Within r2SCAN on HSE06 geometries, Pt on Si's site next to Sb on Si's site in diamond cubic Si (Fd-3m) (charge 0, spin 1/2, about Cs symmetry, nucleus: Pt with 3 Si at 2.30 to 2.33 Å and 1 Sb at 2.55 Å, part of the defect and with the most spin) (remark: transition-metal guests' couplings missed their lab check; the orbital term is left out, and may be large; in a test radical the isotropic part was over 25% off the all-electron value) is found to have an axial hyperfine parameter b for platinum-195 (defined by A∥ = a + 2b) of 280 MHz.